Computed values

Rb4F3Br (Pmmm) by PBEsol0 -> calculated bandgap 6.35 eV
SnC₂O₄ (C2/c), -1.5% biaxial strain in the (001) plane by HSE06 -> calculated bandgap 3.70 eV